Bi2TeS2 [R3m]
functional: r2SCAN+rVV10
B/G: 1.67
longitudinal speed of sound: 2.97 km/s
transverse elastic wave velocity vt: 1.71 km/s
average sound velocity: 1.90 km/s
θ_Debye: 185 K
κL,min: 0.38 W m-1 K-1

alpha-P4S4 [C2/c]
functional: r2SCAN+rVV10
minimum phosphorus–sulfur bond distance d_min: 2.11 Å

InS [R3m]
functional: r2SCAN+rVV10
effective mass of holes in the a–b plane: 2.1 m0
mh* (∥ c): 0.16 m0

Ca8RhIn2 [C2/m]
functional: r2SCAN
resistivity × MFP, worst axis: 42.6 ×10⁻¹⁶ Ω m²

ScNi2Al5 [I4/mmm]
functional: r2SCAN
modulus of elasticity in shear: 82.1 GPa
elastic modulus: 199 GPa
Poisson ratio: 0.21
ρ_calc: 4.25 g/cc
bulk modulus −V(∂P/∂V): 116 GPa
universal anisotropy index (5G_V/GR + KV/KR − 6): 0.14

NaSr2ReO6 [P21/c]
functional: r2SCAN shifted to the HSE06 gap
RI (long-wavelength limit): 2.11
optical dielectric constant: 4.46
real part of the complex refractive index at 589 nm: 2.21
birefringence in the long-wavelength limit: 0.017
double refraction for 589 nm light: 0.021
reciprocal dispersive power: 15

ordered Mg0.75Cd0.25Te [P-4m2]
functional: r2SCAN+rVV10
4d orbital population per Cd atom (occupied states): 10
occupied Cd 4d band center relative to the valence band maximum: -7.86 eV
5s orbital population per Te atom (occupied states): 1.9
occupied Te 5s band center relative to the valence band maximum: -10.20 eV
5p orbital population per Te atom (occupied states): 5.3
occupied Te 5p band center relative to the valence band maximum: -1.57 eV

ScZn2Ga3 [Cmmm]
functional: r2SCAN
V/N: 16.3 Å³ per atom

CsPuGeS4 [P-1]
functional: r2SCAN+rVV10
magnetic moment: 0.71 μB/atom

MgCr4S8 [F-43m]
functional: r2SCAN
real part of the dielectric function at 633 nm: 7.1
optical dielectric constant (imaginary part, 633 nm): 3.7

Ca3MgI2Br6 [C2/m]
functional: r2SCAN+rVV10
average Bader volume per Ca atom: 14.0 Å3
average Bader volume per Mg atom: 6.2 Å3
average Bader volume per I atom: 50.6 Å3
average Bader volume per Br atom: 40.4 Å3

LaSn4 [Imma]
functional: r2SCAN
N(EF): 0.41 per eV per atom

Sr2NiPt2 [Immm]
functional: r2SCAN
average interband contribution to Im(ε) in the 800–2500 nm range: 24

CrMnIrGe [F-43m]
functional: r2SCAN
magnetisation μ0M: 0.36 T
spin polarization of the density of states at the Fermi level: -67 %

RhBr3 [C2/m]
functional: r2SCAN+rVV10
4d orbital population per Rh atom (occupied states): 7.8
occupied Rh 4d band center relative to the valence band maximum: -2.30 eV
4p orbital population per Br atom (occupied states): 5.2
occupied Br 4p band center relative to the valence band maximum: -2.88 eV

KHf(CO3)(PO4) [P21]
functional: HSE06
calculated electronic band gap: 6.84 eV

inverse Heusler Mn2CoSi
functional: r2SCAN
3d orbital population per Mn atom (occupied states): 5.9
centroid of the occupied Mn 3d PDOS (EF = 0): -2.78 eV
3d orbital population per Co atom (occupied states): 7.9
centroid of the occupied Co 3d PDOS (EF = 0): -2.70 eV
3p orbital population per Si atom (occupied states): 3.2
centroid of the occupied Si 3p PDOS (EF = 0): -4.90 eV

Sr2Cr(CO3)F5 [P21/c]
functional: r2SCAN+U
magnetisation μ0M: 0.22 T

Sr2PuHfO6 [C2/m]
functional: r2SCAN shifted to the HSE06 gap
RI (long-wavelength limit): 1.95
optical dielectric constant: 3.80
real part of the complex refractive index at 589 nm: 1.98
birefringence in the long-wavelength limit: 0.045
double refraction for 589 nm light: 0.053
reciprocal dispersive power: 36

TiIr [Cmcm]
functional: r2SCAN
unscreened intraband plasma energy: 2.17 eV
lowest of the three principal unscreened plasma energies: 0.88 eV
lowest volume plasmon energy Ep: 13.08 eV
solar absorptance of an opaque sample: 43 %
T_lum (film thickness 10 nm): 15 %
hyperbolic bandwidth: 0.00 eV

MoB2O6 [Ibam]
functional: r2SCAN
B/G: 1.93
longitudinal speed of sound: 5.48 km/s
transverse elastic wave velocity vt: 3.03 km/s
average sound velocity: 3.38 km/s
θ_Debye: 451 K
κL,min: 1.3 W m-1 K-1

TiMoAs2 [P-3m1]
functional: r2SCAN
mean Bader effective charge QB of Ti: 1.36 e
mean Bader effective charge QB of Mo: 0.79 e
mean Bader effective charge QB of As: -1.07 e

CaPtGaAl2 [I4mm]
functional: r2SCAN
L* value: 83
CIE 1976 a* coordinate: 1
CIELAB b*: 7
CIELAB chroma C*: 7

SnVSbO6 [P-31c]
functional: r2SCAN+U
Vzz(Sn): -0.56 ×10²¹ V/m²
tin electric field gradient (EFG) asymmetry parameter: 0.05
Vzz(V): 9.12 ×10²¹ V/m²
vanadium electric field gradient (EFG) asymmetry parameter: 0.01
V NQCC (absolute value): 11.5 MHz
highest nuclear quadrupole resonance frequency of vanadium: 2.46 MHz